Calculated properties

r2SCAN predicts that a (010)-oriented surface of Zr<sub>6</sub>Re<sub>2</sub>Os (space group Cmcm, No. 63) has a surface energy of 2.08 J/m^2.
r2SCAN+rVV10 predicts that V<sub>3</sub>SbO<sub>10</sub> (space group P1, No. 1) has a total magnetic moment per atom of 0.00 Bohr magnetons per atom.
Boltzmann transport at a constant relaxation time (r2SCAN's bands fitted to HSE06's, with spin-orbit coupling) gives PdP<sub>2</sub> (space group Pa-3, No. 205) (temperature: 600, bands: hse06, doping: 21) an n-type Seebeck coefficient S (CRTA, n = 10²¹ cm⁻³, T = 600 K) of -112 uV/K, a conductivity effective mass m*<sub>c</sub> at 600 K for an electron concentration of 10²¹ cm⁻³ of 0.64 m₀, a N<sub>v</sub>*K* (n-type, n = 10²¹ cm⁻³, T = 600 K) of 5.8, a peak thermoelectric power factor (PF) for electrons at 600 K with a constant relaxation time of 10 fs of 55.6 μW/(cm K²), a doping-optimised n-type power factor along the most favourable axis at 600 K for a 10 fs scattering time of 55.6 μW/(cm K²) and a ratio of the maximum n-type power factor along the best axis to the worst-axis power factor at the same carrier concentration and 600 K of 1.0.
r2SCAN gives AgZn<sub>3</sub> (space group Pmm2, No. 25) a total magnetic moment per atom of 0.00 Bohr magnetons per atom.
PBEsol gives Pd3S (space group Cmcm) a formation enthalpy of -0.27 eV/atom.
r2SCAN+rVV10 gives RaPrCuS<sub>3</sub> (space group Pnma, No. 62) a volume per atom of 26.3 A^3/atom.
r2SCAN+D4 gives Li<sub>2</sub>Ag<sub>4</sub>Te<sub>3</sub> (space group P2/c, No. 13) a total magnetic moment per atom of 0.00 Bohr magnetons per atom.
HSE06+D3 gives SiPOF<sub>5</sub> (space group Cm, No. 8) a formation enthalpy of -2.79 eV/atom.
Boltzmann equation in r2SCAN predicts that Pb<sub>4</sub>Al<sub>6</sub>O<sub>12</sub>Te (space group I-43m, No. 217) (temperature: 300) has an average κ<sub>L</sub> at 300 K (BTE, r2SCAN) of 1.35 W m⁻¹ K⁻¹, a lowest principal lattice thermal conductivity at 300 K from the phonon Boltzmann equation with r2SCAN force constants of 1.35 W m⁻¹ K⁻¹, a ratio of maximum to minimum directional lattice thermal conductivity at 300 K from the Boltzmann transport equation with the r2SCAN functional of 1.00 and a mean relative phonon linewidth at 300 K (r2SCAN) of 4.8 %.
phonons alone in r2SCAN, at 300 K predicts that MgTiB<sub>4</sub> (space group P6/mmm, No. 191) (spin-orbit: if heavy) has a phonon-limited electrical resistivity at 300 K of 6.86 micro-ohm cm and an electron λ<sub>mfp</sub> (300 K, r2SCAN, any SOC correction applied) of 29.7 nm.
AMSET without the carriers' screening of phonons (r2SCAN's bands fitted to HSE06's, with spin-orbit coupling) gives Rb<sub>4</sub>NbInP<sub>4</sub> (space group I222, No. 23) (temperature: 900, bands: hse06, carriers: holes, doping: 19) a μ<sub>p</sub> at 900 K from AMSET of 1 cm²/(V s), a hole drift mobility along the second-best axis at T = 900 K from AMSET of 1 cm²/(V s), a relative contribution of polar optical phonons to hole scattering in the pure crystal at 900 K of 95 %, a 1/τ<sub>POP</sub> (holes, pure crystal, 900 K) of 861.0 per ps, a hole mobility at p = 10¹⁹ cm⁻³ and 900 K (AMSET) of 1 cm²/(V s) and a p-type conductivity at p = 10¹⁹ cm⁻³ and 900 K (AMSET) of 2 S/cm.
HSEsol predicts that Ga<sub>2</sub>AlAs<sub>3</sub> (space group C2, No. 5) has a volume per atom of 22.4 A^3/atom.
r2SCANh predicts that ZnTa2O6 (space group P42/nmc) has an optical dielectric constant of 4.91, a min. optical phonon freq. (Γ point) of -49 cm^-1 and a highest phonon frequency at Γ with the non-analytical term correction of 939 cm^-1.
r2SCAN predicts that a (100)-oriented surface of L21 Ru<sub>2</sub>TaAl has a surface energy of 3.35 J/m^2.
r2SCAN predicts that Cr<sub>3</sub>Tc<sub>2</sub>C<sub>4</sub> (space group R3m, No. 160) (spin-orbit: if heavy) has a r2SCAN square-wire resistivity ρ (w = 8 nm, T = 300 K, any SOC correction included) of 32.6 micro-ohm cm.
r2SCAN predicts that RbBaYWO<sub>6</sub> (space group F-43m, No. 216) (temperature: 300) has a lattice thermal conductivity along [001] at 300 K obtained by solving the BTE with r2SCAN force constants of 3.37 W m⁻¹ K⁻¹.
HSE06 gives Si3O6At (space group C2/m) a calculated bandgap energy of 2.59 eV.
AMSET without the carriers' screening of phonons (r2SCAN's bands fitted to HSE06's, with spin-orbit coupling) gives TlBiS4 (space group Ibca) (temperature: 900, bands: hse06, carriers: electrons, doping: 19) an AMSET-calculated electron mobility μ<sub>e</sub> at 900 K of 12 cm²/(V s), an AMSET-calculated n-type mobility at 900 K along the axis with the second-highest mobility of 12 cm²/(V s), a POP share of the total electron scattering rate at 900 K (pure crystal) of 97 %, an intrinsic electron–polar-phonon scattering rate at 900 K of 300.0 per ps, an electron mobility at n = 10¹⁹ cm⁻³ and 900 K (AMSET) of 12 cm²/(V s) and an electrical conductivity σ calculated with AMSET for 10¹⁹ cm⁻³ electron doping at 900 K of 20 S/cm.
r2SCAN gives HfTi2GeN (space group Cmcm) a calculated bandgap energy of 0.00 eV.
strained cells' levels (r2SCAN, without spin-orbit coupling) predicts that InGaTeSe (space group R3m, No. 160) (temperature: 600, bands: hse06, carriers: electrons, doping: 19) has a deformation potential Ξ of the conduction band of 2.5 eV.
HSE06 predicts that TiGe<sub>2</sub>O<sub>6</sub> (space group P4<sub>2</sub>/mnm, No. 136) has a formation enthalpy of -2.16 eV/atom.
HSE06 gives AgP3 (space group I-42d) a calculated bandgap energy of 1.22 eV.
PBEsol, from the optical spectrum gives LiCu<sub>2</sub>Si (space group Fm-3m, No. 225) (wavelength: 633, thickness: 10) a free-carrier plasma energy of 7.69 eV.
Boltzmann equation in r2SCAN+U gives Mg<sub>4</sub>VO<sub>5</sub> (space group I4/m, No. 87) (temperature: 300, grain: 20) (remark: without scattering by spins) an average lattice thermal conductivity at 300 K from the Boltzmann transport equation with r2SCAN+U of 33.31 W m⁻¹ K⁻¹, a lattice thermal conductivity along the least conductive direction at 300 K (BTE, r2SCAN+U) of 32.99 W m⁻¹ K⁻¹, a κ<sub>L</sub>,max/κ<sub>L</sub>,min at 300 K from the r²SCAN+U phonon BTE of 1.03 and a mean phonon thermal conductivity κ<sub>ph</sub> at 300 K and 20 nm grain size calculated using r2SCAN with a Hubbard U correction of 10.5 W m⁻¹ K⁻¹.